1. reaction Si2H6* → 2 SiH3* on Ru(10-15) precovered with 2.4 Me-amd per nm², 1.69 nm² cell, Me-amd: N,N'-dimethylacetamidinate: optB88-vdW//rev-vdW-DF2 (remark: not checked against measurements; an adsorbate has partly split; an adsorbed state may be short-lived; it may split as it lands) energy change of the surface reaction, each species adsorbed on its own -0.72 eV
2. gas-phase dissociative ionization e⁻ + LaH(OEt)2 → La(OEt)2⁺ + H + 2 e⁻: PBE0-D3(BJ)//ωB97X-D3(BJ) (remark: not checked against measurements) minimum energy thermochemically required for the reaction at 0 K 7.40 eV
3. F-terminated monoclinic HfO2(001) (7.6 bridging F/nm²), surface F atom (bonded to Hf; 0.9 Å above the adsorbate-free surface's top heavy atom) beside reacted F2 (split into 2 × F (on Hf)), at a coverage of 0.95/nm²: r²SCAN on r²SCAN+rVV10 geometries (remark: one of several forms of this termination; the surface is metastable, as it has a lower form; other products may be lower) Bader charge on F in the ground state -0.66 e, QTAIM charge of F in the presence of the core hole, including the hole's charge 0.06 e
4. polar orthorhombic (Pca21) Hf0.5Zr0.5O2 with Mg on 6.25% of the cation sites and compensating vacancies on 3.12% of the O sites, polar-phase (111) in-plane lattice, ε∥ = +2%, this phase in its lowest-energy epitaxial orientation, single quasirandom Hf15Zr15Mg2O62 supercell: HSE06 on r²SCAN+rVV10 geometries (remark: not checked against measurements) ΔE_HOMO relative to the polar Pca2_1 film, aligned at the anions 0.02 eV, conduction band minimum relative to that of the polar Pca21 film (aligned at the anions) 0.09 eV